Computed values

At the r2SCAN level, orthorhombic Cs1 O8 Ta3 (010) (Cmcm, no. 63) shows an ionization energy of 5.15 eV.
At the r2SCAN level, a (100) slab of SiC (Pnnm, no. 58) shows an ionization energy of 5.72 eV. As measured, SiC (phase not stated) has an ionisation energy of 6.5 eV (approximate value).
According to r2SCAN, a (011) slab of Sc$_{2}$S$_{3}$ (Immm, no. 71) has an ionization energy of 6.42 eV.
According to r2SCAN, a (110) slab of Ca$_{3}$MgS$_{4}$ (P4/mmm, no. 123) has an ionization energy of 5.11 eV.
According to r2SCAN, a (001) slab of ScSbO$_{3}$ (Pnma, no. 62) has an ionization energy of 5.41 eV.
According to r2SCAN, a (100) slab of CsCuGeSe$_{3}$ (P222$_{1}$, no. 17) has an ionization energy of 4.20 eV.
At the r2SCAN+rVV10 level, a (100) slab of BeAl$_{2}$Se$_{4}$ (I$\bar{4}$, no. 82) shows an ionization energy of 6.08 eV.
According to r2SCAN, the (102) surface of MgBeS2 (I-42d) has an ionization energy of 6.67 eV.
According to r2SCAN, a (0001) slab of YCu$_{3}$Te$_{3}$ (R$\bar{3}$, no. 148) has an ionization energy of 4.92 eV.
At the r2SCAN level, a (110) slab of SrCl$_{2}$F$_{4}$ (Fddd, no. 70) shows an ionization energy of 7.60 eV.
According to r2SCAN, a (010) slab of ZnIn$_{2}$As$_{2}$Br$_{2}$ (Pmn2$_{1}$, no. 31) has an ionization energy of 7.48 eV.
At the r2SCAN level, the (100) surface of CdTe2 (Pa-3) shows an ionization energy of 4.85 eV.
According to r2SCAN, a (010) slab of Cu$_{2}$GeSe$_{3}$ (Pnma, no. 62) has an ionization energy of 4.98 eV.
According to r2SCAN+rVV10, the (11-20) surface of Fe(OH)F (R3m) has an ionization energy of 3.39 eV.
At the r2SCAN level, the (121) surface of DyScS3 (Pnma) (remark: 4f levels left out) shows an ionization energy of 6.18 eV.
At the r2SCAN level, a (100) slab of Nd$_{2}$SnS$_{4}$ (I$\bar{4}$2d, no. 122) (remark: 4f levels left out) shows an ionization energy of 4.80 eV.
At the r2SCAN+rVV10 level, a (001) slab of Rb$_{3}$CuO$_{2}$F$_{2}$ (Immm, no. 71) shows an ionization energy of 2.70 eV.
According to r2SCAN, a (010) slab of SnGe$_{3}$B$_{12}$ (Imm2, no. 44) has an ionization energy of 4.22 eV.
According to r2SCAN, a (10$\bar{1}$) slab of Pm$_{2}$Si$_{2}$O$_{7}$ (P2$_{1}$/c, no. 14) (remark: 4f levels left out) has an ionization energy of 5.82 eV.
According to r2SCAN, a (010) slab of Be$_{2}$Ge$_{5}$N$_{8}$ (Pmn2$_{1}$, no. 31) has an ionization energy of 5.78 eV.
At the r2SCAN level, a (110) slab of Y$_{5}$Si$_{3}$N$_{9}$ (Cmce, no. 64) shows an ionization energy of 4.62 eV.
At the r2SCAN+rVV10 level, the (110) surface of PbYBiZrO6 (P4bm) shows an ionization energy of 4.27 eV.
At the r2SCAN+rVV10 level, the (0001) surface of ScBr3 (R-3) shows an ionization energy of 7.55 eV.
According to r2SCAN, the (10-14) surface of Mg2SnTa2O9 (R-3c) has an ionization energy of 6.94 eV.